Simulation summary

Q: What does r²SCAN on HSE06 geometries give for Mg on Si's site next to a vacancy of N in β-Si3N4 (space group P63/m) (charge -2, spin 1/2, on the N site with 3 Si at a mean 1.73 Å, about Cs symmetry, nucleus: N with 3 Si at 1.72 to 1.78 Å, 4.5 Å from the atom with the most spin)?
A: The quadrupolar coupling constant CQ for nitrogen-14 is -2.13 MHz and the spin density integrated over the atom's Voronoi cell is 0.086 electrons.

Q: What does r²SCAN on HSE06 geometries give for N on Ga's site in wurtzite GaN (space group P63mc) (charge +1, spin 1/2, about C3v symmetry, nucleus: N with 1 N at 1.45 Å and 3 Ga at 2.04 to 2.14 Å, 1.45 Å from the atom with the most spin, mean of 3 alike)?
A: The quadrupolar coupling constant CQ for nitrogen-14 is 5.35 MHz and the spin density integrated over the atom's Voronoi cell is 0.047 electrons.